S2 Se2 Sn1 Zr1 (space group P2/m), 2D sheet, 3 layers / PBE+D3(BJ) / cleavage energy Ecl: 0.38 J m⁻²
Li3 S4 V1 (space group P-43m) / PBEsol / calculated electronic band gap: 1.87 eV